{"compound": "TeCl2", "space_group": "P42/mnm", "method": "DFT-LDA", "computed smallest direct gap [eV]": 0.757}
{"compound": "RbCuTe", "space_group": "P4/nmm, No. 129", "system": "under biaxial strain of +1% in the (001) plane", "method": "GW (G0W0 from PBE)", "computed smallest direct gap [eV]": 0.735}
{"compound": "ordered Sn0.25Ge0.25Si0.5O2", "space_group": "P1, No. 1", "system": "under biaxial strain of +1% in the (001) plane", "method": "GGA-PBE", "longest distance from Sn to its first shell of neighbours [Å]": 1.975, "strain normal to the (001) plane [%]": -0.238}
{"compound": "MoSeTe", "system": "ultrathin sheet, +1.5% in-plane uniaxial strain perpendicular to the shortest lattice vector", "method": "HSE06@PBE", "remark": "doubtful", "electron affinity [eV]": 3.92}
{"compound": "zinc-blende GaN", "space_group": "F-43m", "system": "+3% biaxial strain in the (001) plane, other dimensions held", "method": "GGA-PBEsol", "lowest optical phonon at the zone centre (negative if imaginary) [cm⁻¹]": 486.4}
{"compound": "MgHfO3", "space_group": "P4mm, No. 99", "system": "keeping the MgTiO3 lattice", "method": "B3LYP", "computed smallest direct gap [eV]": 4.552}
{"compound": "KScTi2O6", "space_group": "Amm2, No. 38", "method": "PW91", "hole mass (harmonic mean over directions) [m_e]": 1.614}
{"compound": "6H-SiC", "space_group": "P63mc", "method": "PET-OMAD-S (machine-learned potential)", "energy of formation [eV per atom]": -0.27, "measured": "formation enthalpy -65.2 kJ/mol (6H, 298 K)"}
{"compound": "ordered InSb0.5As0.5", "space_group": "P-4m2, No. 115", "system": "P-4m2 configuration, 22% heteroatomic pairs", "method": "GGA-PBE", "energy relative to the Pmm2 order [meV/atom]": -2.146}
{"compound": "h-BN", "method": "r2SCAN meta-GGA", "mean electron mass [electron masses]": 0.55}
{"compound": "VNbO4", "space_group": "Pmma, No. 51", "system": "-1.5% strain applied along the [010] axis", "method": "GGA-PBE", "longest distance from V to its first shell of neighbours [Å]": 2.035, "mean transverse strain [%]": 0.558}
{"compound": "Sb2SeTe2", "system": "ultrathin sheet", "method": "GGA-PBEsol", "mean electron mass [electron masses]": 0.10}